DFT results

| crystal | case | method | remark | IR intensity per cell with the field normal to the surface [km/mol] |
|---|---|---|---|---|
| Si(100)-(2×1)-H phase with all dimers doubly occupied as H–Si–Si–H | band of the bend of SiH bonded to three Si (6 modes per cell) at the reacting site after the step Si-H* + SiCl4 → Si-SiCl3* + HCl, 1.2 nm² cell | r2SCAN+rVV10 | not checked against measurements; this method's intensities are noisy on Si and Ge, and weak ones by twofold or more; the product may have lower forms | 0.6 |
| (0001) face of beta-Si3N4 carrying 6.0 NH2 sites and 6.0 NH sites per nm² | band of the N-H stretch of weakly hydrogen-bonded NH2 bonded to Hf and Si (the lower in wavenumber of 2 such; one mode per cell) at the reacting site after the step N-HfCl3* + NH3 → N-HfCl2(NH2)* + HCl (earlier: HfCl4 binds at N-H and loses Cl as HCl), 1.5 nm² cell | r2SCAN+rVV10 | not checked against measurements; the product may have lower forms | 33 |
| OH-terminated amorphous SiO2 (4.1 OH nm⁻²) | band of the bend of OH bonded to Si (the 3rd highest in wavenumber of 3 such; 4 modes per cell) at the reacting site before the step O-H* + SiMe3Cl → O-SiMe3* + HCl, 1.5 nm² cell | r2SCAN+rVV10 | not checked against measurements; one small patch, and a learned potential made the glass | 110 |